Formula, Space group, Case, Functional, Remark, Result
Zr3Ir2Cu, P4/mmm, -, PBEsol, -, E_form -0.59 eV atom⁻¹
monoclinic C6H6N2O4S, "Cc, no. 9", at 3 GPa, GLLB-SC, doubtful, average electron effective mass 4.84 m0
tetragonal ordered NiZr0.625Ti0.375, "I4/mmm, no. 139", +0.75% shear deformation between [100] and [001], r2SCAN, -, average nearest-neighbour interatomic distance 2.636 angstrom; shortest bond length from Zr to its first coordination sphere 2.592 angstrom; longest Zr bond length in the first coordination shell 3.154 angstrom
trigonal BaZrV2O8, "P-3m1, no. 164", -, HSE06, doubtful: it includes the strain energy of another functional's geometry, E_form -3.00 eV atom⁻¹
tetragonal Cu3Pb, "I4/mmm, no. 139", -, r2SCAN, -, calculated bandgap energy 0.00 eV
tetragonal ZnLa5S8, "I-4, no. 82", -, PBEsol, -, lowest zone-centre optic mode frequency (negative when imaginary) -39.81 cm⁻¹
cubic tin(II) telluride, -, -, mBJ, -, median of the energy distribution of optical transitions 1.564 eV
tetragonal Rh4CuAl5, "P4/mmm, no. 123", -, PBEsol, -, V/N 13.1 Å³ per atom